First-principles data

Nb3In [Pm-3n], -1% biaxial strain in the (110) plane
functional: LDA (VWN)
DOS within ~0.2 eV of EF: 1.503 states/eV per atom

LaNi₂PN [Cmcm]
functional: HISS+SOC
DOS within ~0.2 eV of EF: 0.342 states/eV per atom

dicobalt nitride [Pnnm], +5.4% shear strain between [001] and [100]
functional: HSE06
DOS within ~0.2 eV of EF: 0.415 states/eV per atom
E(ε) − E(0): 10.37 meV per atom
shear stress component: 6.999 GPa

LiPdGa2 [Fm-3m]
functional: WC
DOS within ~0.2 eV of EF: 0.243 states/eV per atom
avg. Fermi velocity vF: 10.31 10⁵ m/s

Nb₂Re₃ [C2/m]
functional: mBEEF
DOS within ~0.2 eV of EF: 0.737 states/eV per atom

Pd2Ag3 [R-3m]
functional: GGA-PBEsol
DOS within ~0.2 eV of EF: 0.439 states/eV per atom
G_Hill: 48.65 GPa
modulus of elasticity (Hill average): 131.8 GPa
elastic modulus C11: 233.5 GPa
elastic modulus C12: 115.4 GPa
elastic modulus C13: 103.5 GPa

BaYZn₄ [Immm]
functional: rev-vdW-DF2
DOS within ~0.2 eV of EF: 0.794 states/eV per atom

CoPdNi₂ [R3m]
functional: GGA-PBEsol
DOS within ~0.2 eV of EF: 1.252 states/eV per atom
avg. Fermi velocity vF: 2.790 10⁵ m/s
spin polarisation of the electronic states near the Fermi level: -70.77 %
G_Hill: 90.10 GPa
modulus of elasticity (Hill average): 237.7 GPa
elastic modulus C11: 356.1 GPa

Ti₂MoS₄Se₂ [P6̄m2]
functional: rVV10
DOS within ~0.2 eV of EF: 0.490 states/eV per atom

ZrTiIr [Imma]
functional: HSE06
DOS within ~0.2 eV of EF: 0.539 states/eV per atom

Hf2Zr2CN3 [P4/mmm]
functional: r2SCAN-L
DOS within ~0.2 eV of EF: 0.281 states/eV per atom

Nb₂Ni [I4/mcm], +1.6% biaxial strain in the (100) plane
functional: WC
DOS within ~0.2 eV of EF: 1.208 states/eV per atom

VB3 [R-3m]
functional: HSE06
DOS within ~0.2 eV of EF: 0.236 states/eV per atom

B2 CoGa [Pm-3m], +1% biaxial strain in the (111) plane
functional: r2SCAN-L
DOS within ~0.2 eV of EF: 0.708 states/eV per atom
avg. Fermi velocity vF: 2.520 10⁵ m/s
E(ε) − E(0): 1.989 meV per atom
mean biaxial stress (tension positive): 3.833 GPa

SnSi₃ [Cmcm], -0.75% biaxial strain in the (100) plane
functional: r²SCAN
DOS within ~0.2 eV of EF: 0.118 states/eV per atom
mean biaxial stress (tension positive): -1.048 GPa

MnFeB2 [Amm2], +3% biaxial strain in the (001) plane
functional: GGA-PBEsol
DOS within ~0.2 eV of EF: 0.536 states/eV per atom
avg. Fermi velocity vF: 2.906 10⁵ m/s
spin polarisation of the electronic states near the Fermi level: -41.74 %
maximum local spin moment: 1.657 Bohr magnetons
E(ε) − E(0): 23.45 meV per atom
mean biaxial stress (tension positive): 15.35 GPa